Simulation summary

According to PBE0-D3(BJ)/SMD//B3LYP-D4, InCl2(H2O)–OIn(OH)2(H2O) + H2O (aqueous In–O cleavage, In2O3 cluster model) (hydrolysis in pure water, 3 additional explicit water molecules) (remark: this method missed its lab check; the change with temperature is unreliable; the metal has fewer neighbors than in many solids, so may react far more easily than its film; the metal may hold too few waters; ωB97M-V's barriers on metals are below measured ones; forms with a further bridge, which can be much lower, were left out) has a log10 of the Eyring rate per bond in s⁻¹ (80 °C, in pure water) of 7.1 and a log10 of the Eyring rate per bond in s⁻¹ (160 °C, in pure water) of 8.3.

According to PBE0-D3(BJ)/SMD//B3LYP-D4, the aqueous cleavage of the Sn-N bond of SnF3-NHSn(OH)3 (a cluster model of the oxidised surface of a nitride of Sn) by HF2⁻ (3 further explicit waters, etchant at 1 mol/L, a path on which the metal first binds the new group) (remark: this method missed its lab check; the change with temperature is unreliable; the metal has fewer neighbors than in many solids, so may react far more easily than its film; the metal may hold too few waters; ωB97M-V's barriers on metals are below measured ones; forms with a further bridge, which can be much lower, were left out) has a log10 of the Eyring rate per bond in s⁻¹ (80 °C, 1 mol/L of etchant) of -4.6.

According to r2SCAN-D4/SMD//B3LYP-D4, Ge–O bond breaking by HF(aq) in the oxide of SiGe modeled as a Ge(OH)3-OSiH3 cluster (no additional explicit waters, 1 M etchant, associative pathway) (remark: this method missed its lab check; the change with temperature is unreliable) has a log10 of the Eyring rate per bond in s⁻¹ (80 °C, 1 mol/L of etchant) of 2.1.

At the r2SCAN-D4/SMD//B3LYP-D4 level, the aqueous cleavage of the Si-Ge bond of SiH2(OH)-GeH3 (a cluster model of SiGe) by F⁻ (3 further explicit waters, etchant at 1 mol/L, associative path) (remark: this method missed its lab check; the change with temperature is unreliable; rough, as its top isn't a saddle; ωB97M-V's barriers for Ge and SiGe are far above those from measured etch rates) shows a log10 of the Eyring rate per bond in s⁻¹ (80 °C, 1 mol/L of etchant) of 6.8.